Computed values

At the WC level, a (010)-oriented surface of lanthanum yttriate (LaYO3) (space group P21/m, no. 11) (5.6 Å film) shows an ionization energy of 3.7 eV.